Calculated properties

| compound | symmetry | case | theory | result |
|---|---|---|---|---|
| Al$_{2}$Ga$_{3}$NP$_{4}$(010) surface | #8 | d$_{slab}$ = 5.6 Å | DFT-PBEsol | ionization potential 5.55 eV |
| HgCd$_{2}$Te$_{3}$ | #36 | - | DFT-r2SCAN | bulk modulus 40 GPa |
| Ga2PSb | Cm | (010) surface, 6.1 Å film | DFT-HSE06 | surface energy 0.63 J/m² |
| Nb$_{2}$PdS$_{4}$Se$_{2}$ | #12 | - | r²SCAN+D3(BJ)-ATM | density of states within about 0.2 eV of the Fermi level 0.164 states/eV per atom |
| Ag$_{2}$NbHfGe$_{4}$ | #74 | - | PET-OMat-S (machine-learned potential) | shear modulus (Hill average) 44.73 GPa; Young's modulus (Hill average) 117.9 GPa; highest zone-centre vibration of the computed cell 214.8 cm⁻¹; energy of mixing from HfAgGe2 and NbAgGe2 in the P4/nmm structure 6.932 meV/atom; Poisson's ratio (Hill average) 0.318; longitudinal speed of sound in a polycrystal 4.274 km/s |
| WNi3Zn2 | P4/mmm | (101) surface, 10.3 Å film | DFT-HSE06 | computed band gap 0.00 eV |
| Co$_{5}$Ge$_{3}$(10$\bar{1}$1) surface | #193 | d$_{slab}$ = 5.6 Å | PET-OMat-S (machine-learned potential) | surface energy 1.54 J/m² |
| δ-SnAu | - | - | DFT-HSE06 | density of states within about 0.4 eV of the Fermi level 0.273 states/eV per atom |